First-principles data

crystal	space group	case	method	vacuum work function [eV]	measured
MnCo3Ge2	P-3m1	(11-20) surface	r2SCAN	4.59	-
orthorhombic iron aluminum boride (Fe6AlB2)	#71	(112) facet	r2SCAN	4.54	-
hexagonal NbSi2	-	(11-21) facet	r2SCAN	4.32	NbSi2 (P6222): work function = 4.18 eV (298 K)
triclinic copper zinc germanide (Cu6Zn2Ge)	#2	(122) facet	PBEsol	4.81	-
orthorhombic intermetallic Y2Rh3Ga9	#63	(110) facet	r2SCAN	4.51	-
monoclinic palladium indium arsenide (Pd2InAs)	#14	(210) facet	r2SCAN	4.49	-
cubic scandium oxide (Sc2O)	#227	(100) facet	r2SCAN	2.90	-
orthorhombic molybdenum cobalt boride (MoCoB)	#62	(210) facet, spin-paired calculation	r2SCAN	4.92	-
TiTa4Nb4	I4/mmm	(110) surface	r2SCAN	4.71	-
orthorhombic scandium iridium oxide (Sc3IrO)	#63	(132) facet	r2SCAN	3.21	-
orthorhombic palladium platinum boride (PdPtB)	#43	(100) facet	r2SCAN	5.04	-
C40 TiSi2	#180	(22-43) facet	r2SCAN	4.15	TiSi2 (Fddd): work function = 3.95 eV